Compound	System	Method	Remark	Monolayer thickness (top atom of the uncoated surface to top atom of the molecules, excluding H) [Å]
pristine anatase TiO<sub>2</sub>(101)	ordered monolayer of the thiol C12H10S (R-SH → RS* + H*, R = biphenyl-4-yl, H* on a surface anion), 2.58 molecules per nm², 1 per cell	rev-vdW-DF2	this kind of calculation missed its lab check	6.1
unmodified tungsten (110)	ordered monolayer of the alkyne C12H5F17 (R-C≡CH → RCC* + ½ H2, R = 1H,1H,2H,2H-perfluorodecyl), 2.36 molecules per nm², 1 per cell	rev-vdW-DF2	this kind of calculation missed its lab check	11.1
unmodified copper (111)	ordered monolayer of the amine C6H7N (R-NH2 → RNH2*, R = phenyl), 4.55 molecules per nm², 2 per cell	rev-vdW-DF2	this kind of calculation missed its lab check; not every molecule is bonded to the surface	6.1
pristine (0001) face of the α polymorph of Al<sub>2</sub>O<sub>3</sub>	ordered monolayer of the thiol C11H22S (R-SH → RS* + H*, R = undec-10-enyl, H* on a surface anion), 5.11 molecules per nm², 1 per cell	rev-vdW-DF2	this kind of calculation missed its lab check	14.8
clean TiN(100) surface	ordered monolayer of the phosphonic acid C6H7O3P (R-PO(OH)2 → RPO3* + H2, R = phenyl), 3.74 molecules per nm², 1 per cell	rev-vdW-DF2	this kind of calculation missed its lab check	7.0
clean Cu<sub>2</sub>O(111) surface	ordered monolayer of the carboxylic acid C7H6O2 (R-COOH → RCOO* + H*, R = phenyl, H* on a surface anion), 3.23 molecules per nm², 1 per cell	rev-vdW-DF2	this kind of calculation missed its lab check; a non-stoichiometric surface may be more stable; protons moved, so the layer isn't quite the equation's product; includes a rearrangement of the surface	6.0
bare m-HfO<sub>2</sub>(-111) surface	ordered monolayer of the phosphonic acid C11H25O3P (R-PO(OH)2 → RPO3H* + H*, R = undecyl, H* on a surface anion), 4.58 molecules per nm², 2 per cell	rev-vdW-DF2	this kind of calculation missed its lab check; a proton has passed between the heads, so the equation gives their average form	13.8
bare monoclinic WO3(001)	ordered monolayer of the amine C10H6F17N (R-NH2 → RNH2*, R = 1H,1H,2H,2H-perfluorodecyl), 3.69 molecules per nm², 2 per cell	rev-vdW-DF2	this kind of calculation missed its lab check	12.9
bare Co(0001)	ordered monolayer of the phosphonic acid C2H7O3P (R-PO(OH)2 → RPO3H* + ½ H2, R = ethyl), 3.17 molecules per nm², 1 per cell	rev-vdW-DF2	this kind of calculation missed its lab check	4.4
bare Mo(110)	ordered monolayer of the phosphonic acid C12H27O3P (R-PO(OH)2 → RPO3* + H2, R = dodecyl), 4.77 molecules per nm², 1 per cell	rev-vdW-DF2	this kind of calculation missed its lab check	15.7
bare Au(111)	ordered monolayer of the thiol C12H10S (R-SH → RS* + ½ H2, R = biphenyl-4-yl), 3.43 molecules per nm², 1 per cell	rev-vdW-DF2	this kind of calculation missed its lab check; without the metal adatoms that real thiolates bind; without the herringbone reconstruction	8.0
hydroxylated α-quartz SiO<sub>2</sub>(0001) (9.7 geminal silanols/nm²)	ordered monolayer of the silanetriol C12H25F3O3Si (O-H* + R-Si(OH)3 → O-Si(OH)2R* + H2O, R = 12,12,12-trifluorododecyl), 3.25 molecules per nm², 2 per cell	rev-vdW-DF2	this kind of calculation missed its lab check; the silanes aren't cross-linked	12.2